DFT results

At the RPBE level, the fcc Ir(111) / 4 atomic planes of bcc Ta(110) / fcc Ir(111) junction (listed from the bottom up, matched at 6:5:6 surface cells, strained by up to 0.9%, each crystal's close-packed rows turned from the last one's by 19° then 19°, the two leads twinned) (remark: the same calculation in r2SCAN missed its lab check; an idealized interface) shows an adhesion energy between the tantalum layer and the upper iridium of 4.88 J/m^2.
At the r²SCAN level, the hcp Ru(0001) / C54 TiSi2(001) junction (listed from the bottom up, matched at 3:1 surface cells, strained by up to 1%, close-packed rows parallel, with a the shortest axis and c the longest) (remark: this method missed its lab check; an idealized interface) shows a W_adh, TiSi₂ on Ru of 5.00 J/m^2.
According to GGA-PBEsol, the bcc Mo(110)/C40 VSi₂(0001) interface (lower crystal first, 10:4 ratio of surface cells, max. strain 0.8%, 4° between close-packed directions of adjacent crystals) (remark: the same calculation in r2SCAN missed its lab check; an idealized interface) has a W_adh, VSi₂ on Mo of 4.69 J/m^2.
At the r2SCAN+rVV10 level, the coincidence interface of Cu(111) with β-Si3N4(0001) (9:1 coincidence cell, rotation angle 0°, Si₃N₄ strained by -0.3% and -0.3%) (remark: the same calculation in r2SCAN missed its lab check; an idealized interface) shows a W_adh of 2.64 J/m^2 and an interfacial work of separation, each face keeping its own interfacial atoms of 3.25 J/m^2.
At the r²SCAN level, the hcp Ru(0001) / Ir2Si-terminated MnP-type IrSi(101) junction (ordered bottom → top, 12:3 lateral supercell, strained ≤2.1%, close-packed directions in parallel) (remark: this method missed its lab check; an idealized interface; it has moments that may be an artifact) shows a W_adh, IrSi on Ru of 3.83 J/m^2.
According to RPBE, the junction of face-centered cubic aluminum (111) with RhAl(110) in the CsCl structure (ordered bottom → top, 13:7 lateral supercell, strained ≤1.3%, close-packed directions in parallel) (remark: the same calculation in r2SCAN missed its lab check; an idealized interface) has a W_adh, RhAl on Al of 2.25 J/m^2.
According to RPBE+D4, Ir(111) under a methylated silica monolayer that faces it with 2 methyl groups and 2 hydroxyl groups per Si8O12 cell (a model of a low-k dielectric) (remark: not checked against measurements; an idealized interface; its dispersion energy is unsure) has a W_adh of 0.341 J/m^2.
According to r²SCAN, the D513 Ni2Al3(11-20) / 4 atomic planes of hcp Ru(0001) / D513 Ni2Al3(11-20) junction (bottom-up layer order, 2:11:2 surface meshes in the common cell, largest strain 3%, in-plane misorientation of close-packed rows 2° between layers 1 and 2 and 2° between layers 2 and 3) (remark: this method missed its lab check; an idealized interface) has a work of adhesion per unit area between ruthenium and the upper Ni₂Al₃ crystal of 4.01 J/m^2.
At the r²SCAN level, the W(110)–Al(111) contact (bcc W, fcc Al) (lower crystal first, 14:15 ratio of surface cells, max. strain 1.6%, 11° between close-packed directions of adjacent crystals) (remark: this method missed its lab check; an idealized interface) shows a work of adhesion between the lower W and the upper Al of 4.05 J/m^2.
According to RPBE, the coincidence interface of C54 TiSi2(001) with Ta-terminated WC-type TaN(0001) (coincidence cell of 7:19 surface cells, in-plane misorientation 4.2°, TaN slab strained by -1.2% and -1.8%, a axis shortest and c axis longest) (remark: the same calculation in r2SCAN missed its lab check; an idealized interface) has a W_adh of 3.66 J/m^2.
According to RPBE, the fcc Cu(001) / fcc Rh(001) interface (listed from the bottom up, coherent, strained by up to 3.1%, close-packed rows parallel) (remark: the same calculation in r2SCAN missed its lab check; an idealized interface) has a work of adhesion between the lower Cu and the upper Rh of 3.27 J/m^2.
At the GGA-PBEsol level, the B20 CoSi(001) / 7 atomic planes of Ti-terminated rock-salt TiN(111) / B20 CoSi(001) junction (bottom-up layer order, 5:12:5 surface meshes in the common cell, largest strain 2.4%, in-plane misorientation of close-packed rows 7° between layers 1 and 2 and 7° between layers 2 and 3) (remark: the same calculation in r2SCAN missed its lab check; an idealized interface) shows a work of adhesion, TiN and upper CoSi of 4.21 J/m^2.
According to GGA-PBEsol, the Ir/TaN/Ir trilayer of fcc Ir(111) and Ta-terminated rock-salt TaN(111), 11 atomic planes thick (bottom layer first, near-coincidence cell with 4, 3 and 4 surface unit cells, strain no more than 0.7%, twist angles between neighbouring crystals' close-packed directions θ1 = 30°, θ2 = 30°, leads mutually twinned) (remark: the same calculation in r2SCAN missed its lab check; an idealized interface) has a Wad between the TaN and the upper Ir of 6.32 J/m^2.
According to RPBE, the fcc Cu(111)/hcp Ru(0001) (7 atomic layers)/fcc Cu(111) stack (layers named in order from the bottom, domain matching 13:12:13 in surface cells, strain within 1.8%, close-packed rows offset in azimuth by 16° then 16° relative to the preceding layer, two leads crystallographically aligned) (remark: the same calculation in r2SCAN missed its lab check; an idealized interface) has an adhesion energy between the ruthenium layer and the upper copper of 2.58 J/m^2.
At the GGA-PBEsol level, the fcc Rh(111) / δ-Ni2Si(010) junction (listed from the bottom up, matched at 11:2 surface cells, strained by up to 1.7%, each crystal's close-packed rows turned from the last one's by 1°) (remark: the same calculation in r2SCAN missed its lab check; an idealized interface) shows a W_adh, Ni₂Si on Rh of 4.44 J/m^2.
According to r²SCAN, the fcc Cu(111) / 1 atomic plane of bcc Ta(110) / fcc Cu(111) junction (layers named in order from the bottom, domain matching 14:10:14 in surface cells, strain within 2.1%, close-packed rows offset in azimuth by 9° then 9° relative to the preceding layer, two leads crystallographically aligned) (remark: this method missed its lab check; an idealized interface; a layer is distorted or partly rebuilt; it has moments that may be an artifact; a lower structure may exist) has an adhesion energy between the tantalum layer and the upper copper of 3.96 J/m^2.
According to GGA-PBEsol, the fcc Cu(111) / 3 atomic planes of N-terminated rock-salt TiN(111) / fcc Cu(111) junction (listed from the bottom up, matched at 13:9:13 surface cells, strained by up to 1%, each crystal's close-packed rows turned from the last one's by 14° then 14°, the two leads aligned) (remark: the same calculation in r2SCAN missed its lab check; an idealized interface) has a Wad between the TiN and the upper Cu of 3.61 J/m^2.
According to r²SCAN, the hcp Ru(0001) / L12 Al3Sc(111) junction (lower crystal first, 13:3 ratio of surface cells, max. strain 1.3%, 16° between close-packed directions of adjacent crystals) (remark: this method missed its lab check; an idealized interface) has a W_adh, Al₃Sc on Ru of 3.89 J/m^2.
At the r2SCAN+rVV10 level, the coincidence interface of Cu(111) with two sheets of graphene (matched at 12:13 surface cells, rotated by 16.1°, graphene strained by -1.5% and -1.5%) (remark: the same calculation in r2SCAN missed its lab check; an idealized interface) shows a W_adh of 0.49 J/m^2.
According to r2SCAN+rVV10, the MnP-type NiSi(010) / one sheet of h-BN / MnP-type NiSi(010) junction (stacking order bottom→top, 3:16:3 surface-cell matching, strains up to 2%, each layer's close-packed direction rotated by 10°, then 10°, relative to the one beneath, sheet aligned by its zigzag rows) (remark: the same calculation in r2SCAN missed its lab check; an idealized interface; a layer is distorted or partly rebuilt; a lower structure may exist) has a work of adhesion (between the h-BN and the upper NiSi) of 0.55 J/m².
According to rev-vdW-DF2, the bcc W(110) / one sheet of graphene / fcc Cu(111) junction (stacking order bottom→top, 7:9:9 surface-cell matching, strains up to 2.6%, each layer's close-packed direction rotated by 6°, then 0°, relative to the one beneath, sheet aligned by its zigzag rows) (remark: the same calculation in r2SCAN missed its lab check; an idealized interface) has a work of adhesion (between the lower W and the graphene) of 1.21 J/m² and a work of adhesion (between the graphene and the upper Cu) of 0.64 J/m².
According to RPBE, the bcc Mo(110)/N-terminated rocksalt TiN(111)/bcc Mo(110) heterostructure with a TiN thickness of 15 atomic planes (bottom-up, matched 10:9:10 in-plane cells, ≤ 0.9% lattice strain, aligned close-packed directions) (remark: the same calculation in r2SCAN missed its lab check; an idealized interface) has a Wad between the TiN and the upper Mo of 3.85 J/m^2.
At the RPBE level, the bcc W(110) / fcc Rh(111) junction (listed from the bottom up, matched at 5:6 surface cells, strained by up to 1.9%, each crystal's close-packed rows turned from the last one's by 19°) (remark: the same calculation in r2SCAN missed its lab check; an idealized interface; a lower structure may exist) shows a work of adhesion between the lower W and the upper Rh of 4.47 J/m^2.
According to r²SCAN, the hcp Ru(0001) / 3 atomic planes of Ta-terminated rock-salt TaN(111) / fcc Rh(111) junction (listed from the bottom up, matched at 4:3:4 surface cells, strained by up to 0.3%, each crystal's close-packed rows turned from the last one's by 30° then 30°) (remark: this method missed its lab check; an idealized interface; it has moments that may be an artifact) has an adhesion energy Wad between the bottom Ru and the TaN film of 5.98 J/m^2 and a Wad between the TaN and the upper Rh of 6.04 J/m^2.